Calculated properties

copper monoxide (#87) by r2SCAN → unit-cell edge length a 6.824 Å, unit-cell parameter c 3.872 Å
AuCu$_{2}$Rh (#123) by r2SCAN → unit-cell edge length a 2.783 Å, unit-cell parameter c 7.061 Å